Simulation summary

formula & space group & case & theory & remark & result \\
\hline
hexagonal NaFeH3 & #194 & point defect Cr_Fe, sublattice concentration 1/6 & r²SCAN & - & density of states within about 0.4 eV of the Fermi level 0.289 states/eV per atom; spin polarisation near the Fermi level -46.72 %; net spin moment of the cell 10.23 μB; largest spin moment on one atom 2.889 μB \\
orthorhombic Y5Ru2Au & #69 & neutral point defect Ar_i, periodic cell with 32 atoms & r²SCAN+SOC & - & density of states within about 0.4 eV of the Fermi level 0.703 states/eV per atom \\
trigonal Pd2Cd5In & #156 & - & r²SCAN & - & density of states within about 0.4 eV of the Fermi level 0.299 states/eV per atom \\
Mg7Sc & I4/mmm & - & r²SCAN & - & density of states within about 0.4 eV of the Fermi level 0.510 states/eV per atom \\
Rh3NiGa2 & P4/mmm & - & LDA & - & density of states within about 0.4 eV of the Fermi level 0.937 states/eV per atom; spin polarisation near the Fermi level -32.63 %; largest spin moment on one atom 0.727 μB \\
orthorhombic Hf3AlN & #63 & point defect F_N, sublattice concentration 1/6 & r²SCAN & - & density of states within about 0.4 eV of the Fermi level 0.476 states/eV per atom \\
rhombohedral Al9NiPt5 & #146 & - & r²SCAN & - & density of states within about 0.4 eV of the Fermi level 0.194 states/eV per atom; energy of mixing from Al3Ni2 and Al3Pt2 in the P-3m1 structure 10.28 meV/atom \\
hexagonal Zr2VFe3 & #194 & - & r²SCAN & doubtful & density of states within about 0.4 eV of the Fermi level 0.815 states/eV per atom; spin polarisation near the Fermi level 14.80 %; largest spin moment on one atom 2.443 μB \\
tetragonal CoPtNi3 & #107 & neutral point defect Co_Ni (next to 4 Co and 8 Ni), periodic cell with 25 atoms & PBEsol & - & density of states within about 0.4 eV of the Fermi level 1.336 states/eV per atom; spin polarisation near the Fermi level -54.07 %; net spin moment of the cell 20.26 μB; largest spin moment on one atom 1.803 μB \\
trigonal Pt2Si (diplatinum silicide) & #157 & point defect Ru_Pt (11-fold site), sublattice concentration 1/18 & PBEsol & - & density of states within about 0.4 eV of the Fermi level 0.289 states/eV per atom \\
tetragonal CuGa2Te4 & #111 & neutral point defect V_Te, periodic cell with 28 atoms & HSE06 & - & density of states within about 0.4 eV of the Fermi level 0.322 states/eV per atom \\
cubic Nb2VMo & #216 & - & LDA & - & density of states within about 0.4 eV of the Fermi level 1.226 states/eV per atom \\